Calculated properties

crystal, space group, system, functional, remark, result
Ag2Cu2O3, I41/amd, (213) surface, r²SCAN, may be polar, surface energy per unit area 1.0 J/m²
Ni9ZnO10, "P-1, no. 2", -, "r2SCAN+U with the gap of HSE06, with independent particles", -, optical constant k of the film at 365 nm 0.00; refractive index n of the film at 365 nm 2.38
barium aluminum borate difluoride (BaAl(BO3)F2), "P-62c, no. 190", -, r²SCAN, -, magnetic moment per atom 0.0 μ_B/atom
cubic boron monoarsenide, -, -, "Meep, on r2SCAN with the gap of HSE06", -, WGP extinction ratio at 365 nm 0.3 dB; wire-grid polarizer transmittance at 365 nm 96 %
β-strontium carbodiimide, -, -, r²SCAN, -, high-frequency dielectric constant ε∞ (r2SCAN) 3.02
ordered ZnSe0.8S0.2, "P3m1, no. 156", -, r2SCAN+rVV10, -, rigidity modulus 30 GPa; Young's modulus 79 GPa
ordered In0.75Al0.25Sb, "P-43m, no. 215", -, a fit to the RPA's screening (on r2SCAN's bands), -, screening wavenumber 1.11 Å⁻¹
GaMg2PN4, "Pmn2_1, no. 31", -, r²SCAN, -, "phonon thermal conductivity κph in the direction where it is highest, from the Boltzmann equation with r2SCAN at 300 K 50.37 W m⁻¹ K⁻¹"